DFT results

Task: estimate the TASK result for rhombohedral ordered Ba3Mo0.5W0.5O6 [R-3] (+2% biaxial strain in the (10-10) plane) (remark: doubtful).
Answer: hole eff. mass (directional harmonic avg.) 4.803 mₑ

Task: estimate the r2SCAN result for monoclinic BiBa5AsO2 [Cm] (on the lattice of Ba5BiSbO2) (remark: doubtful).
Answer: hole eff. mass (directional harmonic avg.) 1.586 mₑ

Task: estimate the mBJ result for monoclinic AuAgGeO2 [C2/c] (on the lattice of AgAuSnO2) (remark: doubtful).
Answer: hole eff. mass (directional harmonic avg.) 0.659 mₑ

Task: estimate the TASK result for trigonal MoW2Se4Te2 [P3m1] (+1.5% biaxial strain in the (0001) plane).
Answer: hole eff. mass (directional harmonic avg.) 1.119 mₑ

Q: What does PBEsol give for monoclinic ordered In0.75Al0.25P0.75As0.25 [Cm] (+2.4% biaxial strain in the (010) plane, other dimensions held)?
A: The hole eff. mass (directional harmonic avg.) is 0.121 mₑ, the E(ε) − E(0) is 13.71 meV/atom and the mean in-plane normal stress in the tension-positive convention is 3.529 GPa.

Task: estimate the HSE06 result for monoclinic CuBS2 [P21] (+1.5% uniaxial strain along [001], other dimensions held) (remark: doubtful).
Answer: hole eff. mass (directional harmonic avg.) 1.368 mₑ

Q: What does HSE06 give for tetragonal C5H12S4 [I-4] (remark: doubtful)?
A: The hole eff. mass (directional harmonic avg.) is 3.281 mₑ.

Task: estimate the r2SCAN result for orthorhombic ScGaIn4N6 [Pmm2].
Answer: hole eff. mass (directional harmonic avg.) 0.312 mₑ